- hexagonal ordered W0.75Mo0.25SeS (P-6m2), (0001) surface plane, terminated by S over W, S, Se and Mo, from the bulk band edges: r2SCAN+rVV10 CBM depth below vacuum 4.36 eV
- cubic ordered Mg0.75Hg0.25Se (P-43m), (100) surface plane, terminated by Mg (out of MgHg) over 2 Se, from the bulk band edges: HSE06 CBM depth below vacuum 3.82 eV
- monoclinic Ag2CdSiSeS3 (Cm), (110) surface plane, terminated by a half layer of Se over Cd, from the bulk band edges: r2SCAN CBM depth below vacuum 4.25 eV
- orthorhombic CdGeAsP (I2_12_12_1), (110) surface plane, terminated by As over CdGe, from the bulk band edges: r2SCAN CBM depth below vacuum 4.46 eV
- rhombohedral B4C (R-3m), (0001) surface plane, terminated by a half layer of C over 3 B, from the bulk band edges: HSE06 CBM depth below vacuum 4.15 eV
- B6As (R-3m), (0001) surface, ending in 3 B over As, from the bulk band edges: r2SCAN CBM depth below vacuum 3.73 eV
- BaPbSi2O6 (Cmcm), (110) surface, ending in Pb over 2 O, from the bulk band edges: HSE06 CBM depth below vacuum 1.34 eV
- rhombohedral In7Se10 (indium selenide) (R32), (11-20) surface plane, terminated by 2 Se over 2 In, from the bulk band edges: HSE06 CBM depth below vacuum 4.67 eV
- monoclinic W6PCl17 (C2), (100) surface plane, terminated by Cl over 3 Cl, from the bulk band edges: r2SCAN+U+rVV10 CBM depth below vacuum 5.84 eV
- cubic In4GeS4 (Pa-3), (100) surface plane, terminated by S over 2 In, from the bulk band edges: r2SCAN CBM depth below vacuum 4.56 eV
- trigonal Bi4SiTe7 (P-3m1), (0001) surface plane, terminated by Te over Bi and Te, from the bulk band edges: HSE06 CBM depth below vacuum 4.20 eV
- pentahydroborite (CaB2O(OH)6·2H2O), (100) surface plane, terminated by a half layer of H over O, H, a half layer of H and H, from the bulk band edges: HSE06 CBM depth below vacuum 0.41 eV